Relaxed structures from a DFT study of In on Ga's site at the perfect basal screw dislocation in GaN (P63mc)

They can include metastable forms and reference structures, such as a clean host or a free molecule. Learned potentials proposed many of the starting structures, and made any amorphous part.

The defect in the dipole's cell (Ga287InN288, charge -2), relaxed in r2SCAN:
576
Lattice="16.6421 -15.5336 1.5917 16.5744 15.5336 -1.592 0 0 12.7345" pbc="T T T"
N 23.26 7.472 -0.677
Ga 10.365 8.081 -0.625
N 12.207 7.45 -0.473
Ga 21.424 8.103 -0.513
N 21.432 10.053 -0.495
Ga 12.208 10.668 -0.487
N 21.427 4.876 -0.398
Ga 12.219 5.499 -0.414
N 17.737 7.459 -0.406
Ga 15.897 8.092 -0.397
N 15.9 10.042 -0.401
Ga 17.738 10.681 -0.397
N 15.904 4.866 -0.31
Ga 17.74 5.508 -0.321
N 17.735 12.632 -0.324
Ga 15.896 13.266 -0.3
N 12.205 2.264 -0.181
Ga 21.356 2.923 -0.193
N 17.721 2.275 -0.129
Ga 15.89 2.916 -0.142
N 15.926 -0.317 0.14
Ga 17.755 0.328 0.119
N 21.423 -0.343 0.22
Ga 12.239 0.318 0.182
N 3.862 2.275 0.205
Ga 29.761 2.913 0.186
N 17.767 -2.904 0.327
Ga 15.929 -2.267 0.301
Ga 23.236 0.311 0.33
N 25.98 2.259 0.288
N 12.247 -2.915 0.389
Ga 21.452 -2.284 0.426
N 10.43 -0.324 0.377
Ga 10.412 -2.267 0.531
N 23.295 -2.896 0.635
Ga 7.611 2.901 0.56
N 7.614 4.853 0.612
Ga 26.05 5.486 0.611
N 10.407 -5.492 0.651
Ga 23.308 -4.85 0.658
N 27.012 -5.501 0.942
Ga 6.701 -4.847 0.936
Ga 24.204 8.095 0.887
N 6.69 -2.893 0.962
N 24.219 4.851 0.987
Ga 9.444 5.489 0.967
N 9.431 7.442 0.953
Ga 27.016 -2.268 1.06
Ga 24.19 2.897 1.13
N 20.497 7.465 1.094
Ga 13.134 8.087 1.126
N 13.138 10.035 1.11
Ga 20.503 10.684 1.114
N 28.851 -2.918 1.202
Ga 4.855 -2.269 1.173
N 27.032 -0.321 1.214
N 9.394 2.248 1.246
N 13.147 4.86 1.201
Ga 20.497 5.516 1.195
N 14.975 7.454 1.195
Ga 18.658 8.097 1.18
N 18.662 10.047 1.187
Ga 14.974 10.676 1.191
Ga 6.646 0.352 1.312
N 18.659 4.873 1.28
Ga 14.981 5.503 1.268
N 14.974 12.625 1.276
Ga 18.659 13.269 1.276
N 4.838 -0.319 1.388
Ga 28.846 0.317 1.404
N 20.435 2.269 1.426
Ga 13.133 2.912 1.401
N 32.539 -0.318 1.452
Ga 1.15 0.329 1.477
N 14.966 2.272 1.466
Ga 18.625 2.922 1.453
N 15.016 -13.264 1.719
Ga 18.683 -12.612 1.747
N 18.674 -0.32 1.74
Ga 14.998 0.323 1.714
N 13.175 -0.322 1.789
Ga 20.498 0.332 1.762
N 28.81 2.264 1.756
Ga 4.797 2.925 1.836
N 18.699 -10.661 1.908
Ga 15.02 -10.029 1.913
N 15.008 -2.908 1.908
Ga 18.688 -2.268 1.913
Ga 26.979 2.91 1.907
N 13.187 -10.673 1.975
Ga 20.536 -10.022 1.997
N 15.012 -8.079 1.989
Ga 18.695 -7.439 2.007
N 18.696 -5.49 2
Ga 15.01 -4.857 1.992
N 20.524 -2.909 2.021
Ga 13.17 -2.27 1.955
N 24.284 -0.32 2.044
Ga 9.444 0.32 1.96
N 6.59 2.242 2.023
N 20.534 -8.073 2.095
Ga 13.171 -7.445 2.055
N 13.173 -5.497 2.072
Ga 20.537 -4.859 2.076
N 9.464 -8.091 2.224
N 9.464 -2.904 2.164
Ga 24.245 -2.262 2.242
N 26.999 4.852 2.162
Ga 6.665 5.487 2.193
Ga 24.236 -7.45 2.303
N 24.242 -5.495 2.272
Ga 9.473 -4.852 2.256
N 7.636 -5.486 2.509
Ga 26.08 -4.858 2.52
Ga 7.64 -2.254 2.543
N 23.267 7.448 2.498
N 26.07 -2.909 2.611
N 10.389 4.851 2.599
Ga 23.269 5.494 2.591
Ga 10.365 8.082 2.558
N 12.207 7.45 2.711
Ga 21.43 8.095 2.67
N 21.435 10.047 2.688
Ga 12.209 10.669 2.696
N 3.921 -2.899 2.765
Ga 29.777 -2.271 2.819
N 7.687 -0.312 2.753
Ga 26.049 0.322 2.815
N 23.186 2.24 2.811
Ga 10.376 2.906 2.835
N 21.427 4.876 2.783
Ga 12.219 5.5 2.769
N 17.735 7.46 2.779
Ga 15.896 8.093 2.786
N 15.899 10.042 2.781
Ga 17.738 10.682 2.787
N 15.902 4.866 2.874
Ga 17.737 5.511 2.865
N 17.735 12.632 2.859
Ga 15.897 13.267 2.882
N 2.079 -0.315 3.043
N 29.784 -0.322 2.98
Ga 3.904 0.34 3.028
N 12.204 2.263 3.003
Ga 15.883 2.916 3.046
Ga 21.391 2.923 2.964
Ga 31.609 0.323 3.059
N 17.709 2.274 3.064
N 17.762 -13.259 3.318
Ga 15.933 -12.617 3.324
N 15.922 -0.318 3.325
Ga 17.75 0.328 3.306
N 21.44 -0.323 3.4
Ga 12.238 0.318 3.365
N 3.863 2.275 3.388
Ga 29.743 2.913 3.36
N 15.942 -10.668 3.491
Ga 17.777 -10.024 3.505
N 17.765 -2.904 3.513
Ga 15.927 -2.267 3.485
Ga 23.251 0.346 3.494
N 25.997 2.254 3.5
N 21.464 -10.657 3.59
Ga 12.254 -10.033 3.589
N 17.772 -8.075 3.592
Ga 15.933 -7.441 3.581
N 15.934 -5.492 3.585
Ga 17.772 -4.854 3.583
N 12.246 -2.917 3.572
Ga 21.459 -2.273 3.61
N 10.429 -0.323 3.56
N 12.242 -8.082 3.652
Ga 21.466 -7.444 3.702
N 21.469 -5.492 3.684
Ga 12.244 -4.864 3.669
Ga 10.412 -2.266 3.715
Ga 7.611 2.901 3.744
Ga 10.399 -7.451 3.803
N 10.405 -5.499 3.832
Ga 23.308 -4.851 3.843
N 23.296 -2.898 3.822
N 7.614 4.853 3.796
Ga 26.052 5.492 3.8
N 23.302 -8.092 3.873
N 27.013 -5.501 4.124
Ga 6.7 -4.845 4.122
N 6.69 -2.892 4.146
N 9.432 7.441 4.136
Ga 24.202 8.087 4.067
Ga 27.019 -2.268 4.243
N 24.224 4.858 4.169
Ga 9.444 5.488 4.15
Ga 24.216 2.906 4.254
N 20.498 7.463 4.277
Ga 13.134 8.087 4.309
N 13.139 10.035 4.293
Ga 20.504 10.681 4.297
N 28.854 -2.918 4.384
Ga 4.855 -2.268 4.357
N 27.037 -0.324 4.394
N 9.394 2.249 4.43
N 13.146 4.86 4.385
Ga 20.499 5.514 4.377
N 14.974 7.455 4.378
Ga 18.66 8.097 4.363
N 18.663 10.047 4.37
Ga 14.975 10.676 4.375
Ga 6.646 0.352 4.496
N 18.661 4.873 4.462
Ga 14.979 5.504 4.452
N 14.977 12.625 4.459
Ga 18.659 13.269 4.459
N 4.838 -0.318 4.572
N 32.539 -0.317 4.632
Ga 28.849 0.318 4.587
N 20.458 2.274 4.59
Ga 13.13 2.913 4.586
Ga 18.638 2.922 4.629
Ga 1.151 0.329 4.659
N 14.961 2.271 4.651
N 15.003 -13.262 4.896
Ga 18.685 -12.611 4.93
N 18.681 -0.316 4.922
Ga 14.995 0.323 4.899
Ga 20.507 0.338 4.943
N 28.819 2.264 4.941
N 13.173 -0.322 4.973
Ga 4.797 2.926 5.02
N 18.7 -10.661 5.091
Ga 15.017 -10.029 5.096
N 15.007 -2.908 5.092
Ga 13.168 -2.271 5.138
Ga 18.691 -2.266 5.096
Ga 9.444 0.321 5.143
Ga 26.99 2.91 5.097
N 13.183 -10.673 5.156
Ga 20.537 -10.022 5.18
N 15.01 -8.079 5.172
Ga 13.169 -7.445 5.238
Ga 18.696 -7.438 5.19
N 18.697 -5.489 5.183
Ga 15.009 -4.857 5.175
N 20.528 -2.903 5.202
N 24.292 -0.314 5.218
N 6.59 2.242 5.207
N 20.534 -8.074 5.279
N 13.172 -5.497 5.255
Ga 20.539 -4.855 5.259
N 9.464 -2.906 5.347
N 27.002 4.854 5.348
N 9.465 -8.088 5.409
Ga 9.472 -4.856 5.437
Ga 24.247 -2.257 5.423
Ga 6.665 5.487 5.377
Ga 24.236 -7.452 5.487
N 24.243 -5.497 5.455
N 7.634 -5.491 5.69
Ga 26.08 -4.859 5.703
Ga 7.64 -2.254 5.727
N 23.268 7.448 5.679
Ga 10.366 8.08 5.742
N 26.072 -2.91 5.794
N 10.389 4.851 5.783
Ga 23.273 5.492 5.771
N 3.921 -2.901 5.949
N 7.687 -0.312 5.937
N 23.199 2.246 5.944
N 12.207 7.45 5.894
Ga 21.431 8.093 5.853
N 21.435 10.046 5.872
Ga 12.211 10.666 5.879
Ga 29.781 -2.272 6.001
Ga 26.057 0.322 5.996
Ga 10.376 2.907 6.02
N 21.429 4.879 5.965
Ga 12.219 5.499 5.953
Ga 17.738 5.51 6.047
N 17.736 7.46 5.961
Ga 15.897 8.092 5.97
N 15.9 10.042 5.965
Ga 17.739 10.681 5.97
N 17.735 12.632 6.043
Ga 21.402 2.926 6.135
N 15.902 4.866 6.056
Ga 15.897 13.267 6.067
N 2.078 -0.315 6.227
N 29.792 -0.324 6.16
Ga 3.903 0.34 6.212
Ga 31.614 0.323 6.241
N 12.203 2.264 6.188
N 17.713 2.275 6.239
Ga 15.885 2.916 6.227
N 17.762 -13.258 6.498
Ga 15.932 -12.617 6.501
N 15.924 -0.318 6.508
Ga 12.238 0.318 6.549
Ga 17.752 0.329 6.487
Ga 29.76 2.916 6.536
N 21.447 -0.32 6.581
N 3.862 2.276 6.572
N 15.942 -10.667 6.672
Ga 17.777 -10.024 6.688
N 17.766 -2.903 6.695
Ga 15.928 -2.267 6.668
N 10.429 -0.323 6.744
Ga 23.257 0.358 6.665
N 26.01 2.251 6.683
N 21.464 -10.657 6.774
Ga 12.256 -10.031 6.773
N 12.243 -8.08 6.836
N 17.773 -8.075 6.774
Ga 15.933 -7.441 6.763
N 15.934 -5.491 6.768
Ga 17.772 -4.853 6.766
N 12.246 -2.917 6.756
Ga 21.463 -2.271 6.793
Ga 21.466 -7.444 6.885
N 21.469 -5.493 6.865
Ga 12.244 -4.863 6.852
Ga 10.412 -2.266 6.898
Ga 7.611 2.901 6.928
Ga 10.4 -7.448 6.987
N 10.406 -5.496 7.015
Ga 23.309 -4.853 7.025
N 23.298 -2.901 7.002
N 7.614 4.853 6.979
Ga 26.054 5.495 6.984
N 23.303 -8.092 7.057
Ga 24.204 8.094 7.246
N 27.015 -5.503 7.307
Ga 6.7 -4.845 7.303
N 6.689 -2.892 7.329
Ga 9.444 5.488 7.334
N 9.432 7.442 7.32
Ga 27.025 -2.273 7.424
Ga 24.225 2.902 7.406
N 24.225 4.857 7.35
Ga 4.854 -2.268 7.54
N 20.498 7.463 7.46
Ga 13.134 8.085 7.493
Ga 18.66 8.096 7.546
N 13.139 10.033 7.477
Ga 20.504 10.683 7.48
N 28.859 -2.922 7.567
N 27.055 -0.332 7.568
N 9.393 2.248 7.614
N 13.147 4.86 7.569
N 18.661 4.875 7.644
Ga 14.981 5.503 7.635
Ga 20.5 5.513 7.558
N 14.975 7.454 7.562
N 18.663 10.047 7.553
Ga 14.976 10.675 7.559
N 14.977 12.624 7.643
Ga 18.659 13.269 7.643
Ga 6.646 0.352 7.68
N 4.837 -0.318 7.756
N 32.539 -0.318 7.817
Ga 1.151 0.329 7.844
Ga 28.861 0.318 7.766
N 14.966 2.272 7.835
N 20.45 2.275 7.758
Ga 13.133 2.913 7.77
Ga 18.636 2.924 7.806
N 15.016 -13.263 8.077
Ga 18.683 -12.611 8.113
N 18.68 -0.317 8.102
Ga 14.998 0.323 8.082
Ga 20.505 0.341 8.119
N 28.848 2.263 8.112
N 13.174 -0.321 8.156
Ga 4.796 2.925 8.204
N 13.188 -10.67 8.337
N 18.699 -10.661 8.274
Ga 15.02 -10.028 8.278
N 15.008 -2.908 8.275
Ga 13.17 -2.27 8.322
Ga 18.692 -2.266 8.278
Ga 9.444 0.32 8.327
Ga 27.023 2.91 8.26
Ga 20.536 -10.022 8.364
N 15.012 -8.078 8.355
Ga 13.171 -7.444 8.42
Ga 18.696 -7.439 8.374
N 13.173 -5.496 8.438
N 18.697 -5.489 8.366
Ga 15.01 -4.856 8.359
Ga 20.538 -4.857 8.44
N 20.528 -2.907 8.381
N 24.319 -0.335 8.389
N 6.59 2.242 8.391
N 20.534 -8.074 8.462
N 9.464 -2.903 8.53
N 27.007 4.858 8.527
N 9.466 -8.084 8.593
N 24.243 -5.497 8.639
Ga 9.473 -4.851 8.62
Ga 24.256 -2.27 8.601
Ga 6.665 5.487 8.561
Ga 24.236 -7.451 8.67
N 7.636 -5.486 8.872
Ga 26.083 -4.864 8.887
Ga 7.64 -2.255 8.91
Ga 23.27 5.511 8.945
N 23.265 7.465 8.856
Ga 10.365 8.08 8.927
N 26.08 -2.916 8.977
N 23.164 2.188 9.044
N 10.389 4.851 8.966
Ga 21.429 8.099 9.035
N 3.921 -2.9 9.132
N 7.686 -0.312 9.12
N 21.432 4.877 9.147
Ga 12.219 5.499 9.137
N 12.208 7.45 9.078
N 17.737 7.459 9.146
N 15.9 10.042 9.149
N 21.433 10.051 9.056
Ga 12.211 10.664 9.064
Ga 29.779 -2.274 9.186
Ga 26.089 0.304 9.17
Ga 10.376 2.906 9.203
N 15.904 4.866 9.241
Ga 17.74 5.509 9.231
Ga 15.897 8.092 9.154
Ga 17.739 10.681 9.154
N 17.735 12.631 9.227
N 29.788 -0.325 9.348
Ga 21.402 2.922 9.301
Ga 15.896 13.266 9.251
N 2.077 -0.315 9.411
Ga 3.903 0.34 9.396
Ga 31.612 0.322 9.427
N 12.204 2.264 9.371
N 17.721 2.275 9.423
Ga 15.89 2.916 9.411
N 17.763 -13.259 9.682
Ga 15.933 -12.618 9.686
N 15.926 -0.317 9.691
Ga 12.239 0.318 9.733
Ga 17.756 0.328 9.67
Ga 29.761 2.911 9.723
N 21.434 -0.332 9.759
Ga 23.243 0.32 9.799
N 26.137 2.201 9.828
N 3.861 2.275 9.756
N 15.942 -10.668 9.857
Ga 17.777 -10.025 9.872
Ga 15.933 -7.441 9.947
Ga 17.773 -4.853 9.949
N 12.247 -2.915 9.94
N 17.767 -2.903 9.878
Ga 15.929 -2.266 9.851
N 10.429 -0.323 9.928
N 21.464 -10.657 9.957
Ga 12.26 -10.029 9.955
N 12.246 -8.078 10.019
N 17.772 -8.075 9.958
N 15.934 -5.491 9.952
N 21.47 -5.493 10.048
Ga 12.246 -4.861 10.036
Ga 21.459 -2.28 9.974
Ga 21.466 -7.445 10.069
Ga 10.412 -2.266 10.082
Ga 7.611 2.901 10.111
N 23.302 -8.092 10.241
Ga 10.405 -7.44 10.167
N 10.407 -5.49 10.197
Ga 23.31 -4.852 10.209
N 23.299 -2.897 10.184
N 7.613 4.853 10.163
Ga 26.067 5.518 10.162
Ga 24.203 8.085 10.433
N 27.014 -5.503 10.494
Ga 6.701 -4.847 10.488
N 6.69 -2.892 10.513
N 24.225 4.982 10.535
Ga 9.444 5.488 10.518
N 9.431 7.441 10.504
Ga 27.023 -2.281 10.614
N 20.5 7.463 10.643
Ga 4.855 -2.269 10.724
In 24.253 2.854 10.739
Ga 20.504 5.511 10.742
N 14.975 7.454 10.746
Ga 13.134 8.085 10.677
Ga 18.661 8.096 10.73
N 13.139 10.034 10.662
N 18.663 10.046 10.737
Ga 14.975 10.675 10.743
Ga 20.503 10.685 10.663
N 28.859 -2.924 10.753
N 27.045 -0.345 10.773
N 9.393 2.248 10.797
N 13.147 4.86 10.752
N 18.665 4.872 10.829
Ga 14.981 5.503 10.819
N 14.976 12.624 10.828
Ga 18.659 13.27 10.827
N 4.837 -0.319 10.939
Ga 6.646 0.352 10.863
N 32.538 -0.318 11.003
Ga 1.15 0.329 11.028
Ga 28.853 0.308 10.957
N 14.967 2.271 11.017
N 20.475 2.274 10.952
Ga 13.134 2.912 10.953
Ga 18.648 2.92 10.991
N 15.017 -13.264 11.264
Ga 18.683 -12.612 11.297
N 13.175 -0.321 11.34
N 18.684 -0.316 11.287
Ga 14.999 0.323 11.265
Ga 20.514 0.334 11.309
N 28.857 2.254 11.315
Ga 4.797 2.925 11.388
N 13.187 -10.674 11.523
N 18.699 -10.661 11.458
Ga 15.02 -10.03 11.463
Ga 20.536 -10.022 11.548
N 15.012 -8.079 11.539
N 18.696 -5.491 11.55
Ga 15.01 -4.856 11.543
N 15.009 -2.908 11.459
Ga 13.17 -2.269 11.505
Ga 18.692 -2.267 11.462
Ga 9.444 0.32 11.511
Ga 27.048 2.901 11.455
N 20.534 -8.073 11.646
Ga 13.171 -7.444 11.605
Ga 18.695 -7.44 11.557
N 13.173 -5.496 11.622
Ga 20.537 -4.861 11.624
N 20.526 -2.912 11.564
N 24.28 -0.303 11.591
N 6.59 2.242 11.574
N 9.464 -2.905 11.715
N 27.007 4.847 11.709
Ga 6.665 5.487 11.744
N 9.477 -8.066 11.775
N 24.241 -5.497 11.823
Ga 9.473 -4.855 11.805
Ga 24.245 -2.254 11.787
Ga 24.236 -7.452 11.854
N 7.635 -5.49 12.057
Ga 26.078 -4.861 12.072
Ga 7.64 -2.255 12.094
N 10.389 4.851 12.15
N 26.067 -2.912 12.164
Ga 23.263 5.525 12.151
N 3.921 -2.898 12.315
N 7.687 -0.313 12.304
Ga 29.779 -2.275 12.372
Ga 26.051 0.314 12.361
Ga 10.377 2.906 12.386
N 29.787 -0.327 12.537
N 23.11 2.188 12.491
N 2.078 -0.315 12.595
Ga 3.903 0.34 12.579
Ga 31.61 0.321 12.612
N 17.762 -13.259 12.868
Ga 15.932 -12.618 12.874
N 15.941 -10.668 13.042
N 21.464 -10.657 13.141
Ga 12.262 -10.031 13.14
Ga 17.776 -10.025 13.056
N 17.772 -8.076 13.142
Ga 15.933 -7.441 13.131
N 15.934 -5.492 13.136
Ga 17.773 -4.854 13.133
N 12.245 -8.081 13.205
N 21.468 -5.492 13.234
Ga 12.246 -4.861 13.22
Ga 21.466 -7.444 13.253
N 23.302 -8.092 13.425
Ga 10.404 -7.442 13.358
